DFT results

* Zr₄C₂SO (R3̄m, rhombohedral): SevenNet-l3i5 (machine-learned potential) E_form -1.5 eV atom⁻¹
* Al2Te3 (I41md): M06-SX calculated electronic band gap 2.4 eV; vs measured: Al2Te3 (phase not stated): band gap = 2.5 eV
* perovskite TiCdO₃ (Pnma, orthorhombic), uniaxial [001] strain of -1.6%: M08-SO strong-absorption onset (α = 10 μm⁻¹) 7.388 eV, optical reflectivity at a wavelength of 589 nm 11.75 %, index of refraction at 589 nm 2.043, absorption index k at 589 nm 0.000, index of refraction at 193 nm 2.496, absorption index k at 193 nm 0.000
* CuAlBr4 (I-4): PBEsol (remark: doubtful) hole effective mass (harmonic mean over directions) 3.311 m₀